[r²SCAN] MoTi3Si4 [Cmc2_1]: density of states within about 0.4 eV of the Fermi level = 0.556 states/eV per atom
[SOGGA] Ni2PdCo3(11-20) surface [P3m1], thickness t = 7.6 Å (remark: doubtful: it includes the strain energy of another functional's geometry): surface energy = 2.5 J/m²
[PBEsol] L12 Pd3Fe, Ag-for-Fe substitution (Ag_Fe), sublattice concentration 1/8: substitution energy = 0.0 eV
[r²SCAN] AuBiO2, (001) film, about 12 Å thick (on the ordered crystal's own axes), with Y for the outermost Bi: ionization energy = 4.5 eV